Simulation summary

In2GaAsSb2 (P-4m2), neutral antisite Ga on the In sublattice (Ga_In) (site 1 of 2), 24-atom simulation cell by DFT (PBEsol) → computed electronic gap between occupied and empty levels 0.000 eV